Calculated properties

| crystal | space group | method | mean atomic volume [Å³/atom] |
|---|---|---|---|
| orthorhombic Fe3Mn5 | Cmmm | MACE-MPA-0 (machine-learned potential) | 10.8 |